First-principles data

HSEsol run on hcp Al, (10-11) face, film thickness 6.5 Å (remark: doubtful: it includes the strain energy of another functional's geometry) finished: surface energy = 0.94 J m⁻²; vs experimental value: Al (Fm-3m): mean surface energy = 0.98 J/m² (crystal-vapor)
r2SCAN run on Ge2 Mn1 Te4 (space group R-3m), Fe incorporated on the Mn sublattice, 1 out of 4 finished: DOS within ~0.4 eV of EF = 0.396 states/eV per atom, near-EF spin polarization = 40.01 %, net spin magnetic moment per cell = 13.94 Bohr magnetons, maximum atom-resolved spin moment = 4.015 Bohr magnetons